Computed values

Calculations on the elementary step *CH3CCH2 → *CH3CCH + *H on the Ni/Si-terminated (010) facet of NiSi in the cell setting with b < a < c with r²SCAN+rVV10//rev-vdW-DF2 (remark: not checked against measurements) yield a reaction energy (each species adsorbed separately) of -0.27 eV.

With rev-vdW-DF2, we obtain for the reaction CH2NC* → CH2* + CN* on Si-terminated Mo5Si3(110) (remark: not checked against measurements) a reaction energy (each species adsorbed separately) of -0.47 eV.

Calculations on the reaction Al(C2H5)3* → Al(C2H5)2* + C2H5* on Al/Cu-terminated θ-CuAl2(101) with RPBE//rev-vdW-DF2 (remark: this method puts whole depositions too far uphill) yield a reaction energy (each species adsorbed separately) of -0.51 eV.

With r²SCAN+rVV10//rev-vdW-DF2, we obtain for the reaction Si2H6* → 2 SiH3* on Ru/Si-terminated CsCl-type RuSi(110) precovered with 7.2 Cl per nm² (0.97 nm² cell) (remark: not checked against measurements; the surface itself rearranges; the layer rearranges into a higher form than its reference, and a lower one may exist) a reaction energy (each species adsorbed separately) of 0.01 eV.

With rev-vdW-DF2, we obtain for the reaction ZrI4* + Al* → ZrI3* + AlI* on Al-terminated D023-ZrAl3(110) (remark: this method puts whole depositions too far uphill) a reaction energy (each species adsorbed separately) of 0.50 eV.

Calculations on H atom transfer from adsorbed CH3CH(CH3)NCHCH3 to the Al-terminated NiAl(100) surface, leaving CH3CH(CH3)NCCH3* with r²SCAN+rVV10//rev-vdW-DF2 (remark: not checked against measurements) yield a reaction energy (each species adsorbed separately) of -0.08 eV.

With optB88-vdW//rev-vdW-DF2, we obtain for the reaction Rh(CH2CHCHCH2)(Cp)* → Rh(cyclo[CCHCHCHCH])(CH2CHCHCH2)* + H* on Rh(100) (remark: this method puts whole depositions too far uphill; an adsorbate's ring lies on the surface, and has nearly left its metal) a reaction energy (each species adsorbed separately) of -0.70 eV.

With r²SCAN+rVV10//rev-vdW-DF2, we obtain for the dissociation of adsorbed MoOI3 into adsorbed MoI3 and O on Mo/Si-terminated tetragonal MoSi2(110) (remark: this method puts whole depositions too far uphill) a reaction energy (each species adsorbed separately) of 0.21 eV.

Calculations on Cl atom transfer from adsorbed Al(CH3)Cl2 to the Al-terminated Ni2Al3(10-11) surface, leaving Al(CH3)Cl* with optB88-vdW//rev-vdW-DF2 (remark: this method puts whole depositions too far uphill) yield a reaction energy (each species adsorbed separately) of 0.22 eV.

Calculations on the reaction La-O + H2S → La-SH + H-O of one molecule with one La-O bond in vitreous La2Si2O7 (one scissile bond of 2.64 Å chosen for a low-energy transition state and product, 9 O around the attacked La, 3 La around the leaving O at 95° and 138° to the scissile bond) with PBE0-D3(BJ) on r²SCAN+rVV10 geometries (remark: the same calculation in r2SCAN+rVV10 missed its lab check on reaction energies; a learned potential made the glass; other bonds change too; the search is unsure in glasses with a metal; the attacked bond doesn't fully break) yield a reaction energy (from the free gas and the empty glass, negative if favourable) of -1.30 eV.

With rev-vdW-DF2 on r²SCAN+rVV10 geometries, we obtain for the reaction Si-CH3 + CH3OH → Si-OCH3 + CH4 of one molecule with one Si-CH3 bond in organosilicate glass (SiCOH) with CH3/Si = 1/3 (Si30C10O55H30 model) (mean value for 3 representative bonds) (remark: the same calculation in r2SCAN+rVV10 missed its lab check on reaction energies; the glass is a bond-switching model) a reaction energy (from the free gas and the empty glass, with the by-product removed to the gas, negative if favourable) of -1.16 eV.

With HSE06-D3(BJ)//r²SCAN+rVV10 with a ωB97M-V cluster correction, we obtain for the etch step (*Si)SiF3 + *Ge-F → *Si-*Ge + SiF4(g), where the two that stay were already bonded before the step (SiF4 leaving, with a neighbour's F; once the site has reacted with 2 F2) on Si0.5Ge0.5(100)(2×1) with two F per dimer (one on each atom) (initial-state bond distances at the Si site: 1.56, 1.58 and 1.60 Å to F, 2.33 Å to another Si, with the 2.33 Å bond breaking, surface cell of 1.22 nm²) (remark: not checked against measurements; may include the relief of strain in an etched pit; one random arrangement of the alloy) a reaction energy (to the adsorbed products, before desorption) of -0.03 eV.

Calculations on the dissociation of adsorbed CH3NHCH2 into adsorbed CH3NHCH and H on the Co/Si-terminated CoSi2(110) surface with r²SCAN+rVV10//rev-vdW-DF2 (remark: not checked against measurements) yield a reaction energy (each species adsorbed separately) of 0.23 eV.

With optB88-vdW//rev-vdW-DF2, we obtain for the elementary step Ir(CH2CCH2)(CO)3* → Ir(CO)3* + CH2CCH2* over Ir(111) in the presence of 6.2 preadsorbed CH3C species per nm² (surface cell area 1.61 nm²) (remark: this method puts whole depositions too far uphill; an adsorbed state may be short-lived) a reaction energy (each species adsorbed separately) of -0.68 eV.

Calculations on the reaction HfCpNCl* → HfCpN* + Cl* on Hf/N-terminated HfN(100) with RPBE//rev-vdW-DF2 (remark: this method puts whole depositions too far uphill) yield a reaction energy (each species adsorbed separately) of 0.17 eV.

With RPBE//r²SCAN+rVV10, we obtain for the etch step *AlF + *O + HF(g) + HF(g) → *AlF-F + *O-H + HF(g) (HF splitting its H-F bond over AlF and O, with a second HF as the proton's relay) on a-Al2O3 with 7.2 F atoms/nm² (site of one Al bound at the start to F at 1.78 Å plus O at 1.80, 1.88, 1.88 and 1.88 Å, in a 1.11 nm² cell) (remark: not checked against measurements; one patch of a glass that a learned potential made; one site of one small amorphous model; other bonds change too; the surface is metastable, as it has a lower form) a reaction energy (from the separated reactants to the separated products, at the best site found) of -1.26 eV.

With rev-vdW-DF2//r²SCAN+rVV10, we obtain for the etch step *RuCl + *Cl → RuCl2(g) (the Ru is an adatom, and takes Cl from the terrace) on RuAl(110), terrace coverage 1.0 Cl/nm² (1.00 nm² surface cell) (remark: not checked against measurements; its electronic state is in doubt; r2SCAN+rVV10's magnetism here may be an artefact; the open-shell product is less sure) a reaction energy (to the separated products) of 5.15 eV and a desorption energy of the gaseous product of 4.85 eV.

With r²SCAN+rVV10, we obtain for the reaction InMe3 → InMe2* + Me* (dissociative adsorption) on adsorbate-free RuO2(110) (1.18 nm² surface cell) (remark: not checked against measurements; r2SCAN+rVV10's magnetism here may be an artefact) a reaction energy (from the separated reactants to the product) of -2.60 eV and a reaction energy (from the separated reactants to the product, at the best site found) of -3.19 eV.

Calculations on the dissociation of adsorbed Mo(CH2CHCHCH2)3 into adsorbed Mo(CH2CHCHCH2)2(CH2CHCHCH) and H on Mo(110) with r²SCAN+rVV10//rev-vdW-DF2 (remark: this method puts whole depositions too far uphill) yield a reaction energy (each species adsorbed separately) of -1.13 eV.

With r²SCAN+rVV10, we obtain for the reaction In-O + H2S → In-SH + H-O of one molecule with one In-O bond in amorphous In2O3 (at one 2.32 Å bond picked for a low product, with the attacked In bonded to 5 O, and the leaving O to 4 In at angles of 90°, 105° and 135° to the bond) (remark: this method missed its lab check on reaction energies; a learned potential made the glass; other bonds change too; the search is unsure in glasses with a metal; the molecule falls apart with no barrier; includes a lasting rearrangement of the glass) a reaction energy (from the free gas and the empty glass, negative if favourable) of 0.82 eV.

Calculations on the etch step (*C)SiF3 + HF(g) + H2O(g) → *CH + H2O(g) + SiF4(g) (HF breaking the last Si-C back bond, with H2O as the proton's relay; once the site has reacted with 2 HF) on hydrogen-terminated 4H-SiC(0001) with one Si-H bond per top-layer Si atom (0.98 nm² surface cell) with rev-vdW-DF2//r²SCAN+rVV10 (remark: not checked against measurements; may include the relief of strain in an etched pit; on the hexagonally stacked one of this polytype's two terraces) yield a reaction energy (from the separated reactants to the separated products) of -2.97 eV, a reaction energy (from the separated reactants to the adsorbed products, before desorption) of -3.57 eV and a desorption energy of both gaseous products of 0.60 eV.

With RPBE//rev-vdW-DF2, we obtain for H transfer from adsorbed CH3CH to the Si/Ti-terminated C54-TiSi2(131) surface (unit cell with a < b < c) to give CH2CH* and H* (remark: not checked against measurements) a reaction energy (each species adsorbed separately) of 0.31 eV.

With r²SCAN on r²SCAN+rVV10 geometries, we obtain for the reaction Al-O + HCl → Al-Cl + H-O of one molecule with one Al-O bond in vitreous Al3O3N (for one 1.95 Å bond between the attacked Al (bound to 4 O, 1 N) and the leaving O (bound to 3 Al, at 109° and 138° to the bond), selected for a low-energy transition state) (remark: the same calculation in r2SCAN+rVV10 missed its lab check on reaction energies; a learned potential made the glass; other bonds change too; the search is unsure in glasses with a metal; the molecule falls apart with no barrier) a reaction energy (from the free gas and the empty glass, negative if favourable) of 1.03 eV.

With r²SCAN+rVV10, we obtain for the etch step *OH + *OH → *O + H2O(g) (H2O forming from OH and a neighbouring OH; once the site has reacted with 2 HCl) on tetragonal SrTiO3(001) (clean, TiO2-terminated) (1.21 nm² surface cell) (remark: not checked against measurements; the initial surface may have a lower form) a reaction energy (to the separated products) of 2.08 eV and a reaction energy (to the adsorbed products, before desorption) of 0.74 eV.

With rev-vdW-DF2, we obtain for the reaction CHCHCHCHCH* + O* → CHCHCHCHC* + OH* on the Pt(111) surface (remark: not checked against measurements) a reaction energy (each species adsorbed separately) of -0.07 eV.

Calculations on the reaction SH* → S* + H* (decomposition of an adsorbed fragment; the group's H moves to a surface P atom that is three or more bonds from its site, and its S atom bonds to a surface In atom that is two bonds from its site) at two bonded surface atoms (In-SH and P-H) on otherwise adsorbate-free InP(110) surface (1.47 nm² surface cell) with RPBE//r²SCAN+rVV10 (remark: not checked against measurements) yield a reaction energy of 0.54 eV and a reaction energy (to the product, at the best site found) of 0.47 eV.

With optB88-vdW//rev-vdW-DF2, we obtain for the reaction H2O* + O* → 2 OH* on Si-terminated Mo3Si(110) precovered with 11.8 O per nm² (surface cell area 1.35 nm²) (remark: not checked against measurements; the surface itself rearranges; an adsorbed state may be short-lived; the layer has a lower arrangement that the search missed) a reaction energy (each species adsorbed separately) of -1.30 eV.

Calculations on the reaction Ta(CH3O)N* + H* → TaN* + CH3OH* on N-terminated ε-TaN(10-11) with RPBE//rev-vdW-DF2 (remark: this method puts whole depositions too far uphill) yield a reaction energy (each species adsorbed separately) of 1.99 eV.

Calculations on the decomposition of surface-bound HCOOH to surface-bound CHOH and O on Ru(0001) with 4.9 coadsorbed C2H5 per nm² (surface cell area 1.02 nm²) with r²SCAN+rVV10//rev-vdW-DF2 (remark: not checked against measurements; the layer rearranges into a higher form than its reference, and a lower one may exist; an adsorbed state may be short-lived; the layer has a lower arrangement that the search missed; the search may have missed a lower arrangement of the layer) yield a reaction energy (each species adsorbed separately) of -0.46 eV.

Calculations on the reaction Si2Cl6(g) → SiCl3* + SiCl3* (dissociative adsorption; the two halves go to opposite ends of two neighbouring dimers) at whichever two nearby dimer atoms give the lowest path (bare Ge and bare Ge) on bare germanium (001) wafer surface, 2×1 reconstructed (2.56 nm² surface cell) with RPBE//r²SCAN+rVV10 (remark: not checked against measurements) yield a reaction energy (from the separated reactants to the product) of -0.74 eV.

With RPBE//r²SCAN+rVV10, we obtain for the etch step *TaOCl2 + *Cl → TaOCl3(g) (the Ta is an adatom, and takes Cl from the terrace) on (110) surface of tantalum carrying 4.9 Cl per nm² on the terrace (1.23 nm² surface cell) (remark: not checked against measurements) a reaction energy (to the separated products) of 1.97 eV, a reaction energy (to the adsorbed products, before desorption) of 0.42 eV and a desorption energy of the gaseous product of 1.55 eV.

Calculations on the reaction O-AlMe2* + H2O → O-AlMe(OH)* + CH4 (co-reactant's ligand exchange; following O-H* + AlMe3 → O-AlMe2* + CH4; the grafted Al is bonded to one O and one OH of the surface) on amorphous HfO2 with a surface OH concentration of 6.7 per nm² (1.19 nm² surface cell) with RPBE//r²SCAN+rVV10 (remark: not checked against measurements; one patch of a glass that a learned potential made; other bonds change too) yield a reaction energy (from the separated reactants to the separated products) of -0.82 eV, a reaction energy (from the separated reactants to the adsorbed products, before desorption) of -0.73 eV and a desorption energy of the gaseous product of -0.09 eV.